Simulation summary

formula  case  functional  result
AlN  Y-Sc pair (Y$_\text{Al}$–Sc$_\text{Al}$), charge -1, spin 1/2, about C1 symmetry, nucleus: Al with 4 N at 1.87 to 1.90 Å, 5.31 Å from the atom with the most spin  HSE06  aluminum-27 nuclear quadrupole coupling eQV_zz/h 2.37 MHz; quadrupolar asymmetry parameter η$_{Q}$ 0.57; N↑ − N↓ in the atom's Voronoi cell 0.007 electrons; s contribution to the site's PAW-sphere spin magnetisation 0.003 electrons; p-orbital spin population in the atom's PAW sphere 0.002 electrons
α-Al$_{2}$O$_{3}$  Mo in an interstitial position (Mo$_\text{i}$), charge +2, spin 1, about S6 symmetry, nucleus: Al with 6 O at 1.82 to 2.00 Å, 3.71 Å from the atom with the most spin, mean of 6 alike  r²SCAN on HSE06 geometries  aluminum-27 nuclear quadrupole coupling eQV_zz/h -2.83 MHz; N↑ − N↓ in the atom's Voronoi cell 0.002 electrons